Calculated properties

formula; symmetry; case; theory; remark; result
Fe3GaBi; R-3m, #166; +1.6% biaxial strain in the (0001) plane, other dimensions held; PET-OMat-S (machine-learned potential); -; "total energy per atom referenced to zero strain 5.050 meV atom⁻¹; mean biaxial stress (tension positive) 3.063 GPa"
Zr2SiGeO8; Pmmm, #47; -0.5% biaxial strain in the (010) plane; PET-MAD-S 1.6+D3(BJ) (machine-learned potential); -; "total energy per atom referenced to zero strain 1.029 meV atom⁻¹; mean biaxial stress (tension positive) -3.119 GPa"
Sn7Si; P3m1, #156; +1.5% biaxial strain in the (0001) plane, other dimensions held; DFT-LDA; -; "total energy per atom referenced to zero strain 5.166 meV atom⁻¹; mean biaxial stress (tension positive) 1.673 GPa"
WMo3S6Se2; P3m1; +3% biaxial strain in the (0001) plane, other dimensions held; PET-OMAD-S+D3(BJ) (machine-learned potential); -; "total energy per atom referenced to zero strain 26.78 meV atom⁻¹; mean biaxial stress (tension positive) 7.975 GPa"
Pb4SnSe5; R-3m; -0.5% biaxial strain in the (0001) plane; GFN1-xTB (tight binding); -; "total energy per atom referenced to zero strain 0.343 meV atom⁻¹; mean biaxial stress (tension positive) -0.434 GPa"
InGa3AlP5; R3m, #160; +2.25% biaxial strain in the (0001) plane; PET-OMat-S (machine-learned potential); -; "total energy per atom referenced to zero strain 10.66 meV atom⁻¹; mean biaxial stress (tension positive) 3.335 GPa"
Cd5S4Se; Cm, #8; +1% biaxial strain in the (010) plane; PET-OMAD-S (machine-learned potential); -; "total energy per atom referenced to zero strain 1.369 meV atom⁻¹; mean biaxial stress (tension positive) 0.852 GPa"
AlBNP; P-6m2, #187; -2.4% biaxial strain in the (0001) plane; PET-OMat-S+D3(BJ) (machine-learned potential); -; "total energy per atom referenced to zero strain 33.39 meV atom⁻¹; mean biaxial stress (tension positive) -16.55 GPa"
Na2TaNbO6; R3; -1% biaxial strain in the (0001) plane; DFT (PBE); -; "total energy per atom referenced to zero strain 1.991 meV atom⁻¹; mean biaxial stress (tension positive) -2.482 GPa"
Sn2Ge3SiN8; Cm, #8; +1.5% biaxial strain in the (001) plane, other dimensions held; DFT (PBEsol); -; "total energy per atom referenced to zero strain 7.865 meV atom⁻¹; mean biaxial stress (tension positive) 7.603 GPa"
willemite-II trisilicon tetranitride; I-43d, #220; +2.25% shear strain between [001] and [110]; DFT-LDA; -; "total energy per atom referenced to zero strain 3.274 meV atom⁻¹; shearing stress 4.928 GPa"
In4NPAs2; Cm, #8; +2% biaxial strain in the (001) plane, other dimensions held; DFT (PBE); -; "total energy per atom referenced to zero strain 8.323 meV atom⁻¹; mean biaxial stress (tension positive) 2.557 GPa"
manganese monoxide (MnO); R-3m, #166; -1.5% biaxial strain in the (0001) plane; PET-OMat-S (machine-learned potential); doubtful; "total energy per atom referenced to zero strain 4.162 meV atom⁻¹; mean biaxial stress (tension positive) -3.975 GPa"
Ba2ZrTiO6; Pmm2, #25; +1.5% uniaxial strain along [001], other dimensions held; DFT (PBEsol); -; "total energy per atom referenced to zero strain 1.770 meV atom⁻¹; σ_uniaxial (tensile > 0) 3.049 GPa"
GaAl3Sb4; R3m; -1.5% biaxial strain in the (0001) plane; DFT (PBE); -; "total energy per atom referenced to zero strain 4.843 meV atom⁻¹; mean biaxial stress (tension positive) -1.727 GPa"
aluminium sulphide (Al2S3); R-3c, #167; +3% biaxial strain in the (0001) plane; PET-MAD-S 1.6 (machine-learned potential); -; "total energy per atom referenced to zero strain 20.48 meV atom⁻¹; mean biaxial stress (tension positive) 6.077 GPa"
LiCuIn2Se4; I-4; -1.5% biaxial strain in the (001) plane; PET-OMat-S (machine-learned potential); -; "total energy per atom referenced to zero strain 1.745 meV atom⁻¹; mean biaxial stress (tension positive) -0.727 GPa"
MgZnO2; C2/m, #12; +3% uniaxial strain along [010], other dimensions held; rigid-ion Morse (force field); -; "total energy per atom referenced to zero strain 7.848 meV atom⁻¹; σ_uniaxial (tensile > 0) 8.700 GPa"
Ti2SiGe; Pmmm, #47; +1.5% biaxial strain in the (001) plane, other dimensions held; DFT (PBE); doubtful; total energy per atom referenced to zero strain 6.848 meV atom⁻¹
SnSi7; Pm, #6; -0.5% biaxial strain in the (001) plane; PET-OMat-S (machine-learned potential); -; "total energy per atom referenced to zero strain 0.589 meV atom⁻¹; mean biaxial stress (tension positive) -0.859 GPa"
HfSnS2Se2; Cm, #8; +0.8% biaxial strain in the (001) plane; DFT (PBEsol); -; "total energy per atom referenced to zero strain 0.674 meV atom⁻¹; mean biaxial stress (tension positive) 0.580 GPa"
tungsten sulfide selenide (WSeS); P-3m1, #164; -1.2% uniaxial strain along [1-100]; PET-OMat-S+D3(BJ) (machine-learned potential); -; "total energy per atom referenced to zero strain 1.748 meV atom⁻¹; σ_uniaxial (tensile > 0) -2.487 GPa"
Mg2CdZnO4; Pm, #6; +2% biaxial strain in the (001) plane; SevenNet-l3i5 (machine-learned potential); -; "total energy per atom referenced to zero strain 4.880 meV atom⁻¹; mean biaxial stress (tension positive) 2.927 GPa"
Zr2CrB2; P4/mbm; +2% biaxial strain in the (001) plane; PET-OMat-S (machine-learned potential); not the ground state; "total energy per atom referenced to zero strain 10.47 meV atom⁻¹; mean biaxial stress (tension positive) 6.152 GPa"
V3Co; Pm-3n; -0.8% biaxial strain in the (001) plane; DFT (PBEsol); -; "total energy per atom referenced to zero strain 2.521 meV atom⁻¹; mean biaxial stress (tension positive) -4.079 GPa"
InAlGa2S6; Cm, #8; +0.75% uniaxial strain along [010]; DFT (PBEsol); -; "total energy per atom referenced to zero strain 0.352 meV atom⁻¹; σ_uniaxial (tensile > 0) 0.814 GPa"
In3GaAsSb3; Pmm2; +1.6% uniaxial strain along [010]; DFT (PBEsol); -; "total energy per atom referenced to zero strain 1.281 meV atom⁻¹; σ_uniaxial (tensile > 0) 0.892 GPa"
CdZnTe2; Pmn2_1, #31; +2% biaxial strain in the (001) plane, other dimensions held; DFT (PBE); -; "total energy per atom referenced to zero strain 6.563 meV atom⁻¹; mean biaxial stress (tension positive) 1.679 GPa"
In5AlN6; P-4m2, #115; +2.25% biaxial strain in the (001) plane; DFT-LDA; -; "total energy per atom referenced to zero strain 6.090 meV atom⁻¹; mean biaxial stress (tension positive) 2.971 GPa"
V2NbMoO8; Cmmm, #65; +1.6% uniaxial strain along [001]; PET-OMat-S (machine-learned potential); doubtful: it relaxed to a cell whose proportions differ from the given one's by over 8%; "total energy per atom referenced to zero strain 4.016 meV atom⁻¹; σ_uniaxial (tensile > 0) 5.192 GPa"
Ta2Nb2AsP3; Pmm2, #25; +2.4% uniaxial strain along [100], other dimensions held; DFT (PBEsol); -; "total energy per atom referenced to zero strain 9.282 meV atom⁻¹; σ_uniaxial (tensile > 0) 7.870 GPa"
quartz-type germanium oxide; -; +1.5% biaxial strain in the (11-20) plane; DFT (PBE); -; "total energy per atom referenced to zero strain 1.445 meV atom⁻¹; mean biaxial stress (tension positive) 1.252 GPa"